{"compound": "Rh7Ga", "space_group": "Fm-3m", "method": "PBEsol+SOC", "N(E) within ~0.2 eV of E_F [states/eV per atom]": 1.056}
{"compound": "Ba4PO", "space_group": "P2/m", "method": "DFT-HSE06", "N(E) within ~0.2 eV of E_F [states/eV per atom]": 0.662}